First-principles data

RPBE on r2SCAN geometries gives N interstitial at the (0001) I2 stacking fault in Ti (titanium) (space group #194) (remark: not checked against measurements) a segregation energy for the most stable site in the planar fault, with negative values meaning binding of -0.085 eV. r2SCAN gives Al-site Mn at an IDB* on the (10-10) plane in AlN (aluminium nitride) (space group #186) (charge -1) (remark: not checked against measurements) a segregation energy at the site closest to the fault plane (negative = bound) of -0.035 eV and a segregation energy at the lowest-energy site near the fault (negative = bound) of -0.037 eV.